Within DD-PBE0 on HSE06 geometries, a chromium-for-lanthanum substitution (Cr_{La}) in A-La2O3 (charge 0, spin 3/2, about Cs symmetry, nucleus: La with 7 O at 2.36 to 2.80 Å, 3.97 Å from the atom with the most spin, mean of 2 alike) (remark: hardly checked against measurements for such a metal; the isotropic part lacks core polarization) is found to have an isotropic hyperfine constant a_iso of ¹³⁹La of 4.89 MHz and an axial component T of the ¹³⁹La A-tensor (A∥ = a_iso + 2T) of 0.47 MHz.